DFT results

- AuSbMo2O8 (space group P2): MACE-MPA-0 (machine-learned potential) lowest Γ-point phonon frequency excluding acoustic modes (imaginary reported as negative) -154.4 cm-1
- La2NbVO8 (space group I-4): PBEsol heat of formation -3.12 eV atom⁻¹